DFT results

crystal  symmetry  case  functional  remark  result
monoclinic PtCu3  C2/m, monoclinic  -2.25% biaxial strain parallel to (100), zero out-of-plane strain  DFT (PBEsol)  -  density of states within about 0.2 eV of the Fermi level 0.368 states/eV per atom; mean Fermi velocity 6.581 10⁵ m/s; energy relative to the unstrained cell 20.39 meV/atom; mean in-plane stress, positive in tension -11.98 GPa
orthorhombic HfZr2TiN4  Pmm2, orthorhombic  -  DFT (PBEsol)  -  density of states within about 0.2 eV of the Fermi level 0.289 states/eV per atom
Ge  -  2D slab  DFT (LDA)  doubtful  density of states within about 0.2 eV of the Fermi level 0.163 states/eV per atom
H2TaNbS6  R3  -  DFT (r2SCAN)  -  density of states within about 0.2 eV of the Fermi level 0.208 states/eV per atom